Calculations on Ru9Mo (P-6m2, No. 187) (-1% (0001) biaxial strain) with GFN1-xTB (tight binding) yield an energy relative to the unstrained cell of 3.835 meV/atom and a mean in-plane stress, positive in tension of -4.525 GPa. Calculations on SnZnN2 (R3m, No. 160) (+2% biaxial strain in (0001), no Poisson relaxation) with DFT (PBEsol) yield an energy relative to the unstrained cell of 11.28 meV/atom and a mean in-plane stress, positive in tension of 6.593 GPa. With SevenNet-0 (machine-learned potential), we obtain for Pt4Ni4GeSi7 (Pm) (-3.6% biaxial strain in the (001) plane, other dimensions held) an energy relative to the unstrained cell of 42.43 meV/atom and a mean in-plane stress, positive in tension of -14.62 GPa. Calculations on Ni3TeO6 (R3) (-2% biaxial strain in the (0001) plane) with SevenNet-0 (machine-learned potential) yield an energy relative to the unstrained cell of 6.876 meV/atom and a mean in-plane stress, positive in tension of -5.217 GPa. With r2SCAN+D3(BJ), we obtain for ordered Zr0.5Ti0.5Se2 (P2/m, No. 10) (+2.4% (100) biaxial strain) an energy relative to the unstrained cell of 11.06 meV/atom and a mean in-plane stress, positive in tension of 3.135 GPa. With MEAM (force field), we obtain for Pt3Fe (P4/mmm, No. 123) (uniaxially strained by -0.8% along [001]) an energy relative to the unstrained cell of 0.378 meV/atom and a uniaxial stress, positive in tension of -1.049 GPa. Calculations on a two-dimensional structure of WSSe (under an in-plane biaxial strain of +1.5%) with rSCAN yield an energy relative to the unstrained cell of 6.835 meV/atom and a mean in-plane stress, positive in tension of 2.454 N/m. With DFT (PBE), we obtain for PbZrBa2O6 (P4/mmm, No. 123) (+1% (110) biaxial strain) an energy relative to the unstrained cell of 2.372 meV/atom and a mean in-plane stress, positive in tension of 2.536 GPa. Calculations on GaIn2AsSb2 (Imm2, No. 44) (uniaxial strain ∥ [010]: +2.25%, transverse dimensions constant) with DFT (PBE) yield an energy relative to the unstrained cell of 3.825 meV/atom and a uniaxial stress, positive in tension of 1.710 GPa. With PBE+D3(BJ), we obtain for HfSnSSe3 (P3m1) (+3% biaxial strain in the (0001) plane) an energy relative to the unstrained cell of 17.55 meV/atom and a mean in-plane stress, positive in tension of 3.712 GPa. With CHGNet 0.3.0 (machine-learned potential), we obtain for ordered Mg0.25Zn0.75O (Amm2, No. 38) (uniaxially strained by +0.75% along [001]) an energy relative to the unstrained cell of 0.146 meV/atom and a uniaxial stress, positive in tension of 0.532 GPa. Calculations on NbFePb2O6 (P4/mmm, No. 123) (+1.2% (001) biaxial strain) with CHGNet 0.3.0 (machine-learned potential) (remark: not the ground state) yield an energy relative to the unstrained cell of 3.002 meV/atom and a mean in-plane stress, positive in tension of 2.828 GPa. Calculations on VTa2C3 (I4/mmm, No. 139) (-0.75% (001) biaxial strain) with PET-OMat-S (machine-learned potential) yield an energy relative to the unstrained cell of 2.705 meV/atom and a mean in-plane stress, positive in tension of -5.525 GPa. With MACE-MPA-0 (machine-learned potential), we obtain for ZrO2 (P4_2/nmc, No. 137) (+3% biaxial strain in (001), no Poisson relaxation) an energy relative to the unstrained cell of 33.13 meV/atom and a mean in-plane stress, positive in tension of 14.28 GPa. With PET-OMat-S (machine-learned potential), we obtain for MnSr2O4 (I4/mmm, No. 139) (uniaxially strained by -1% along [110]) an energy relative to the unstrained cell of 0.772 meV/atom and a uniaxial stress, positive in tension of -1.883 GPa. Calculations on Ru (+1.5% (0001) biaxial strain) with EAM (force field) yield an energy relative to the unstrained cell of 4.785 meV/atom and a mean in-plane stress, positive in tension of 3.406 GPa.